According to r2SCAN+rVV10, CsNpSeF2 (Cmcm) has a spontaneous magnetization of 0.36 T and a degree of spin polarisation at the Fermi energy of 100 %.
According to r²SCAN, BiPd6Pt2 (No. 12) has a modulus of elasticity in shear of 39.2 GPa, a tensile modulus of 110 GPa, a Poisson ratio (ν) of 0.40, a D_calc of 14.3 g/cm³, a bulk modulus of 178 GPa and a universal elastic anisotropy index of 1.5.
At the r²SCAN level, Mn2V3 (No. 123) shows a Curie–Weiss θ of -6920 K.
According to r²SCAN, Cu10HfY (No. 47) has a mean atoms-in-molecules (AIM) charge on Y of 1.74 e, a mean atoms-in-molecules (AIM) charge on Hf of 1.71 e and a mean atoms-in-molecules (AIM) charge on Cu of -0.34 e.
At the r²SCAN level, Cu6MgS6 (No. 166) shows a shortest S–S bond length of 2.10 angstrom, a nearest-neighbour Cu–S distance of 2.17 angstrom and a nearest-neighbour Mg–S distance of 2.65 angstrom.
At the r²SCAN level, CrIrMn2 (No. 123) shows a worst-axis ρ0λ of 22.3 ×10⁻¹⁶ Ω m² and a transport spin polarization of 41 %.
According to r2SCAN+rVV10 shifted to the HSE06 gap, C19H13BF2N2O2 (No. 9) has a n∞ of 1.98, an electronic part of the relative permittivity (εel) of 3.92, a real part of the complex refractive index at 589 nm of 2.40, a long-wavelength refractive-index anisotropy of 0.511, a birefringence at 589 nm of 0.952 and a direct absorption onset at α = 1 μm⁻¹ of 2.38 eV.
At the r2SCAN+U shifted to the HSE06 gap level, CaLaMnO6Ru (No. 7) shows a n∞ of 3.12, an electronic part of the relative permittivity (εel) of 9.73, a real part of the complex refractive index at 589 nm of 1.80, a long-wavelength refractive-index anisotropy of 0.162, a birefringence at 589 nm of 0.121 and a direct absorption onset at α = 1 μm⁻¹ of 0.85 eV.
According to r2SCAN+rVV10 shifted to the HSE06 gap, F2OTe (No. 4) has a direct absorption onset at α = 1 μm⁻¹ of 5.70 eV, a calculated optical absorption onset relative to Eg of 0.01 eV, a direct absorption onset at α = 10 μm⁻¹ of 6.09 eV, an absorption coefficient at 589 nm from direct transitions of 0.00 per μm and an ideal solar cell efficiency for a 0.5 μm thick absorber with direct absorption only of 0.0 %.
At the r2SCAN shifted to the HSE06 gap level, Ba2IrPaS6 (No. 225) shows an absorption coefficient at 589 nm from direct transitions of 0.00 per μm and an ideal solar cell efficiency for a 0.5 μm thick absorber with direct absorption only of 14.2 %.
According to r2SCAN+rVV10 shifted to the HSE06 gap, RbIrCl6 (R-3m) has an ordinary refractive index at 589 nm of 1.94 and a RI at 589 nm (along c) of 2.42.
At the HSE06 level, Sr2ScVO6 (Fm-3m) shows a calculated smallest valence-to-conduction band separation at the same k-point of 2.74 eV and a calculated band gap including spin-orbit coupling of 2.67 eV.
At the r²SCAN level, Co2Zn (I4/mmm) shows a mean atoms-in-molecules (AIM) charge on Co of -0.04 e and a mean atoms-in-molecules (AIM) charge on Zn of 0.07 e.
At the r2SCAN+rVV10 level, C17H13NO (No. 2) shows a ΔHf of -0.1 eV/atom.
According to r2SCAN+rVV10, Cs4P2S9 (No. 15) has a V/N of 31 A^3/atom.
According to r2SCAN+U, CoAsO4 (Imma) has an average Bader volume of Co of 7.3 Å3, an average Bader volume of As of 6.2 Å3 and an average Bader volume of O of 12.2 Å3.